Calculated properties

At the r2SCAN+D4 level, the (11-20) surface of MgAgCl3 (space group R-3) (13.0 Å film) shows an ionization potential of 7.24 eV.
At the vdW-DF-C09 level, the (11-20) surface of BaLaAu2Sn2 (space group P-3m1) (7.2 Å film) shows a density of states within about 0.2 eV of the Fermi energy of 0.778 states/eV per atom.
According to r²SCAN, a (110) slab of monoclinic MnGa2O4 (space group No. 12) (11.5 Å thin film) (remark: not the ground state) has a largest single-site spin moment (m_max) of 4.319 Bohr magnetons.
According to r²SCAN, orthorhombic Zr5Rh2Pt (space group No. 69) has a lattice parameter along the a axis of 9.588 Å, a unit cell dimension b of 9.588 Å and a length of lattice vector c of 13.76 Å.